Calculated properties

According to r2SCAN, LaAg₅Al₂ (Immm) has a 5d orbital population per La atom (occupied states) of 2.2, a band center ε_5d − E_F of occupied La states of -1.97 eV, a 4f orbital population per La atom (occupied states) of 0.1, a band center ε_4f − E_F of occupied La states of -1.55 eV, a 4d orbital population per Ag atom (occupied states) of 9.8 and a band center ε_4d − E_F of occupied Ag states of -5.13 eV.

At the r2SCAN level, NaRhGeO₄ (Imma) shows a 2p orbital population per O atom (occupied states) of 5.0 and a normalized first moment of the occupied O 2p projected density of states about the VBM of -3.98 eV.

At the r2SCAN+rVV10 level, C₁₆H₁₆Cl₂N₄O₆ (P1̄) shows a 2p orbital population per N atom (occupied states) of 3.4, a normalized first moment of the occupied N 2p projected density of states about the VBM of -5.00 eV, a 3p orbital population per Cl atom (occupied states) of 5.7 and a normalized first moment of the occupied Cl 3p projected density of states about the VBM of -0.59 eV.

According to r2SCAN, TiCoPtZn (F4̄3m) has a 3d orbital population per Zn atom (occupied states) of 10 and a band center ε_3d − E_F of occupied Zn states of -7.34 eV.

According to r2SCAN+rVV10, C₁₆H₃₂Cl₂Ga₂N₂O₂ (P1̄) has a 3p orbital population per Cl atom (occupied states) of 5.5 and a normalized first moment of the occupied Cl 3p projected density of states about the VBM of -1.74 eV.

At the r2SCAN+rVV10 level, C₆H₁₁NO₃S (C2) shows a 2p orbital population per N atom (occupied states) of 3.9, a normalized first moment of the occupied N 2p projected density of states about the VBM of -5.71 eV, a 3p orbital population per S atom (occupied states) of 4.0 and a normalized first moment of the occupied S 3p projected density of states about the VBM of -2.21 eV.

According to r2SCAN+rVV10, (SF₃)(BF₄) (Pnma) has a 2p orbital population per B atom (occupied states) of 0.8, a normalized first moment of the occupied B 2p projected density of states about the VBM of -4.03 eV, a 3p orbital population per S atom (occupied states) of 1.8, a normalized first moment of the occupied S 3p projected density of states about the VBM of -6.19 eV, a 2p orbital population per F atom (occupied states) of 5.3 and a normalized first moment of the occupied F 2p projected density of states about the VBM of -2.98 eV.

At the r2SCAN level, Mg₂Rh₃O₈ (C2/m) shows a 4d orbital population per Rh atom (occupied states) of 7.0, a band center ε_4d − E_F of occupied Rh states of -3.23 eV, a 2p orbital population per O atom (occupied states) of 5.0 and a band center ε_2p − E_F of occupied O states of -3.94 eV.

At the r2SCAN+U level, Ca2VO4 (I-42d) shows a 3d orbital population per V atom (occupied states) of 3.0, a normalized first moment of the occupied V 3d projected density of states about the VBM of -4.11 eV, a 2p orbital population per O atom (occupied states) of 5.1 and a normalized first moment of the occupied O 2p projected density of states about the VBM of -4.08 eV.

According to r2SCAN, RhPt6Zn (P4/mmm) has a 4d orbital population per Rh atom (occupied states) of 8.2, a band center ε_4d − E_F of occupied Rh states of -2.86 eV, a 5d orbital population per Pt atom (occupied states) of 9.0, a band center ε_5d − E_F of occupied Pt states of -3.51 eV, a 3d orbital population per Zn atom (occupied states) of 10 and a band center ε_3d − E_F of occupied Zn states of -7.29 eV.

At the r2SCAN level, Cu₂CdSiSe₂S₂ (Fmm2) shows a 3d orbital population per Cu atom (occupied states) of 9.8, a normalized first moment of the occupied Cu 3d projected density of states about the VBM of -1.68 eV, a 4d orbital population per Cd atom (occupied states) of 10, a normalized first moment of the occupied Cd 4d projected density of states about the VBM of -8.99 eV, a 3p orbital population per Si atom (occupied states) of 2.2 and a 4p orbital population per Se atom (occupied states) of 4.8.

According to r2SCAN, Bi₂CdNpO₈ (Cmmm) has a 6d orbital population per Np atom (occupied states) of 1.6, a band center ε_6d − E_F of occupied Np states of -4.39 eV, a 5f orbital population per Np atom (occupied states) of 3.6, a band center ε_5f − E_F of occupied Np states of -2.23 eV, a 2p orbital population per O atom (occupied states) of 4.8 and a band center ε_2p − E_F of occupied O states of -3.29 eV.

According to r2SCAN, LaYGa₂O₆ (Pmc2₁) has a 4s orbital population per Ga atom (occupied states) of 0.5, a normalized first moment of the occupied Ga 4s projected density of states about the VBM of -5.70 eV, a 4p orbital population per Ga atom (occupied states) of 0.7, a normalized first moment of the occupied Ga 4p projected density of states about the VBM of -3.43 eV, a 2p orbital population per O atom (occupied states) of 4.9 and a normalized first moment of the occupied O 2p projected density of states about the VBM of -1.84 eV.

At the r2SCAN level, Y₆NiGa₂ (P6̄2m) shows a 4p orbital population per Ga atom (occupied states) of 2.5 and a band center ε_4p − E_F of occupied Ga states of -1.43 eV.

According to r2SCAN, Zr₂RhCu (P2₁/m) has a 4d orbital population per Zr atom (occupied states) of 3.0, a band center ε_4d − E_F of occupied Zr states of -2.26 eV, a 4d orbital population per Rh atom (occupied states) of 8.3, a band center ε_4d − E_F of occupied Rh states of -3.14 eV, a 3d orbital population per Cu atom (occupied states) of 9.6 and a band center ε_3d − E_F of occupied Cu states of -3.63 eV.

According to r2SCAN, Y3Cu2In4 (C2/m) has a 5p orbital population per In atom (occupied states) of 2.4 and a band center ε_5p − E_F of occupied In states of -2.52 eV.

According to r2SCAN, CaYCu2 (Amm2) has a 4d orbital population per Y atom (occupied states) of 2.2, a band center ε_4d − E_F of occupied Y states of -1.82 eV, a 3d orbital population per Cu atom (occupied states) of 9.8 and a band center ε_3d − E_F of occupied Cu states of -3.25 eV.

According to r2SCAN+U, K₂InNpBr₆ (P2₁/c) has a 3p orbital population per K atom (occupied states) of 6.0, a normalized first moment of the occupied K 3p projected density of states about the VBM of -13.57 eV, a 5s orbital population per In atom (occupied states) of 1.9, a normalized first moment of the occupied In 5s projected density of states about the VBM of -2.71 eV, a 5p orbital population per In atom (occupied states) of 0.8 and a 6d orbital population per Np atom (occupied states) of 1.7.

According to r2SCAN, Sc₃AlO (Cmcm) has a 3d orbital population per Sc atom (occupied states) of 1.8, a band center ε_3d − E_F of occupied Sc states of -1.68 eV, a 3p orbital population per Al atom (occupied states) of 2.7, a band center ε_3p − E_F of occupied Al states of -1.87 eV, a 2p orbital population per O atom (occupied states) of 5.0 and a band center ε_2p − E_F of occupied O states of -6.44 eV.

According to r2SCAN, MnCu₄Au (Pmmm) has a 3d orbital population per Mn atom (occupied states) of 5.6, a band center ε_3d − E_F of occupied Mn states of -3.35 eV, a 3d orbital population per Cu atom (occupied states) of 9.8, a band center ε_3d − E_F of occupied Cu states of -2.99 eV, a 5d orbital population per Au atom (occupied states) of 9.7 and a band center ε_5d − E_F of occupied Au states of -4.97 eV.

At the r2SCAN level, Ca3Pd9B2Bi (P-3m1) shows a 4d orbital population per Pd atom (occupied states) of 9.4, a band center ε_4d − E_F of occupied Pd states of -3.09 eV, a 2p orbital population per B atom (occupied states) of 2.4, a band center ε_2p − E_F of occupied B states of -4.53 eV, a 6s orbital population per Bi atom (occupied states) of 1.7 and a band center ε_6s − E_F of occupied Bi states of -11.62 eV.

At the r2SCAN level, V₂FeRu (P4/mmm) shows a 3d orbital population per V atom (occupied states) of 3.9, a band center ε_3d − E_F of occupied V states of -2.47 eV, a 3d orbital population per Fe atom (occupied states) of 6.7, a band center ε_3d − E_F of occupied Fe states of -2.73 eV, a 4d orbital population per Ru atom (occupied states) of 7.3 and a band center ε_4d − E_F of occupied Ru states of -3.53 eV.

At the r2SCAN level, Zr₄Fe₂N (Fd3̄m) shows a 4d orbital population per Zr atom (occupied states) of 3.0, a band center ε_4d − E_F of occupied Zr states of -1.97 eV, a 3d orbital population per Fe atom (occupied states) of 6.7, a band center ε_3d − E_F of occupied Fe states of -2.34 eV, a 2p orbital population per N atom (occupied states) of 4.1 and a band center ε_2p − E_F of occupied N states of -4.60 eV.

At the r2SCAN+rVV10 level, AgSn₄Se₅ (I4/m) shows a 4d orbital population per Ag atom (occupied states) of 9.9, a band center ε_4d − E_F of occupied Ag states of -3.73 eV, a 5s orbital population per Sn atom (occupied states) of 1.8, a band center ε_5s − E_F of occupied Sn states of -6.10 eV, a 5p orbital population per Sn atom (occupied states) of 1.8 and a 4p orbital population per Se atom (occupied states) of 4.5.

According to r2SCAN, Fe₂Ni₉Sb (P4/mmm) has a 3d orbital population per Fe atom (occupied states) of 6.5, a band center ε_3d − E_F of occupied Fe states of -3.86 eV, a 3d orbital population per Ni atom (occupied states) of 8.9, a band center ε_3d − E_F of occupied Ni states of -2.34 eV, a 5s orbital population per Sb atom (occupied states) of 1.6 and a band center ε_5s − E_F of occupied Sb states of -11.06 eV.

At the r2SCAN level, Hf₂Mo₃Si (P6₃/mmc) shows a 5d orbital population per Hf atom (occupied states) of 2.9, a band center ε_5d − E_F of occupied Hf states of -1.84 eV, a 4d orbital population per Mo atom (occupied states) of 5.3, a band center ε_4d − E_F of occupied Mo states of -2.30 eV, a 3p orbital population per Si atom (occupied states) of 2.9 and a band center ε_3p − E_F of occupied Si states of -3.64 eV.

At the r2SCAN+rVV10 level, Ag2CdSnSeS3 (Cm) shows a 5p orbital population per Sn atom (occupied states) of 2.0, a 4p orbital population per Se atom (occupied states) of 4.8, a normalized first moment of the occupied Se 4p projected density of states about the VBM of -2.72 eV, a 3p orbital population per S atom (occupied states) of 4.9 and a normalized first moment of the occupied S 3p projected density of states about the VBM of -3.18 eV.

At the r2SCAN level, Y₆Cu₅Au (Cmmm) shows a 4d orbital population per Y atom (occupied states) of 2.2, a band center ε_4d − E_F of occupied Y states of -2.03 eV, a 3d orbital population per Cu atom (occupied states) of 9.7, a band center ε_3d − E_F of occupied Cu states of -3.11 eV, a 5d orbital population per Au atom (occupied states) of 9.5 and a band center ε_5d − E_F of occupied Au states of -5.31 eV.

At the r2SCAN+U level, CaMn2PuO6 (Cm) shows a 2p orbital population per O atom (occupied states) of 5.0 and a band center ε_2p − E_F of occupied O states of -4.18 eV.

At the r2SCAN+U level, NaBa₄Mn₂O₉ (P321) shows a 5p orbital population per Ba atom (occupied states) of 5.9, a band center ε_5p − E_F of occupied Ba states of -10.58 eV, a 3d orbital population per Mn atom (occupied states) of 4.8, a band center ε_3d − E_F of occupied Mn states of -3.45 eV, a 2p orbital population per O atom (occupied states) of 5.1 and a band center ε_2p − E_F of occupied O states of -1.74 eV.

At the r2SCAN+U level, RaLa2Cr2TiO9 (Cmmm) shows a 3d orbital population per Ti atom (occupied states) of 1.9, a normalized first moment of the occupied Ti 3d projected density of states about the VBM of -4.14 eV, a 2p orbital population per O atom (occupied states) of 5.0 and a normalized first moment of the occupied O 2p projected density of states about the VBM of -3.11 eV.

According to r2SCAN+U, Fe₂VO₄ (C2/m) has a 3d orbital population per Fe atom (occupied states) of 6.0, a normalized first moment of the occupied Fe 3d projected density of states about the VBM of -5.03 eV, a 3d orbital population per V atom (occupied states) of 3.1, a normalized first moment of the occupied V 3d projected density of states about the VBM of -2.73 eV, a 2p orbital population per O atom (occupied states) of 5.1 and a normalized first moment of the occupied O 2p projected density of states about the VBM of -4.68 eV.